Computed values

* Ti$_{2}$WIn (P4/mmm): r²SCAN unscreened intraband plasma energy 3.75 eV, smallest principal Drude plasma energy ħω_p 3.46 eV, ħω of the lowest plasmon 15.28 eV, solar absorptance of an opaque sample 47 %, visible light transmittance of a 10 nm film 17 %, spectral width of the hyperbolic regime 0.00 eV
* Mg$_{5}$Rh (C2/m): r²SCAN unscreened intraband plasma energy 5.17 eV, smallest principal Drude plasma energy ħω_p 4.35 eV, ħω of the lowest plasmon 11.16 eV, −ε$_{1}$/ε$_{2}$ at 633 nm 0.40, solar absorptance of an opaque sample 31 %, visible light transmittance of a 10 nm film 20 %
* HfPd$_{2}$Au$_{2}$ (C2/m): r²SCAN unscreened intraband plasma energy 4.16 eV, smallest principal Drude plasma energy ħω_p 3.60 eV, ħω of the lowest plasmon 11.36 eV, solar absorptance of an opaque sample 47 %, visible light transmittance of a 10 nm film 20 %, spectral width of the hyperbolic regime 0.00 eV
* NbRh4Zn3 (P4/mmm): r²SCAN unscreened intraband plasma energy 3.71 eV, smallest principal Drude plasma energy ħω_p 3.51 eV, ħω of the lowest plasmon 13.98 eV, solar absorptance of an opaque sample 44 %, visible light transmittance of a 10 nm film 15 %, spectral width of the hyperbolic regime 0.00 eV